Simulation summary

At the r²SCAN+rVV10 level, CrSi2-type NbGe2(10-10) on cubic PrH2(110) shows a work of separation of 2.09 J/m², a shortest distance across of 1.73 Å and a contact potential of 2.74 eV.
According to r²SCAN+rVV10, cubic InAs(111)A on rhombohedral Al2O3(0001) has a work of separation of 1.07 J/m², a shortest distance across of 2.43 Å and an interface dipole of 0.752 eV.
According to r²SCAN+rVV10, orthorhombic Pd2B(110) on hexagonal CdSe(10-10) (remark: this method failed a lab check: work of separation) has a work of separation of 1.33 J/m².
According to r²SCAN+rVV10, LaAlO3(10−10) covered by CoAl(110) (remark: this method failed a lab check: a work of adhesion's change between two substrates) has a work of separation of 1.02 J/m², a work of adhesion (at most twice the metal's surface energy) of 1.02 J/m² and a contact angle of 128 degrees.
At the r²SCAN+rVV10 level, orthorhombic La3TaO7(100) on orthorhombic Bi2SiO5(100) shows a work of separation of 1.30 J/m², a shortest distance across of 2.07 Å and an interface dipole of -1.64 eV.
According to r²SCAN+rVV10, cubic Ni3Ge(111) on rhombohedral Bi2Se3(0001) (remark: this method failed a lab check: work of separation) has a work of separation of 0.869 J/m².
According to r²SCAN+rVV10, orthorhombic Ta3S2(010) on fcc Cu(100), lattice match 3 has a work of separation of 1.08 J/m², a shortest distance across of 2.15 Å and a contact potential of 0.285 eV.
At the r²SCAN+rVV10 level, C2/m Nb6C5(11-1) on Fm-3m Cu(100) shows a work of separation of 3.10 J/m², a shortest distance across of 2.03 Å and a contact potential of -0.962 eV.
According to r²SCAN+rVV10, C2/m AlWO4(20-1) on I-42d AgInS2(101) has a work of separation of 0.861 J/m², a shortest distance across of 2.28 Å and an interface dipole of -0.597 eV.
At the r²SCAN+rVV10 level, Fm-3m Li2Te(110) on F-43m ZnS(110) shows a work of separation of 0.389 J/m², a shortest distance across of 2.49 Å and an interface dipole of -0.675 eV.
According to r²SCAN+rVV10, Pm-3n Nb3Au(111) on I4/mcm SrS2(100) (remark: this method failed a lab check: work of separation) has a work of separation of 3.49 J/m².
At the r²SCAN+rVV10 level, cubic PbS(100) on trigonal BaZnO2(01-12) shows a work of separation of 0.969 J/m², a shortest distance across of 2.20 Å and an interface dipole of 0.268 eV.
At the r²SCAN+rVV10 level, tetragonal CrO2(110) on cubic Si(100) (remark: this method failed a lab check: work of separation) shows a work of separation of 3.30 J/m².
According to r²SCAN+rVV10, orthorhombic GeSe(100) on rhombohedral CdCN2(11-20) has a work of separation of 0.440 J/m², a shortest distance across of 2.59 Å and an interface dipole of -0.0871 eV.
At the r²SCAN+rVV10 level, I4/mmm TiAl3(112) on F-43m BN(110) (remark: this method failed a lab check: work of separation) shows a work of separation of 1.93 J/m².
At the r²SCAN+rVV10 level, hexagonal PtSn(10-11) on rock-salt NiO(100) (remark: this method failed a lab check: work of separation) shows a work of separation of 1.42 J/m².